First-principles data

AlH3(N(CH3)3) adsorbed on Ni(111) | optB88-vdW//rev-vdW-DF2 (remark: the same calculation in rev-vdW-DF2 missed its lab check) | adsorption energy (negative if bound): -2.79 eV | formation energy (against Al(s), CH4(g), NH3(g) and H2(g)): -0.41 eV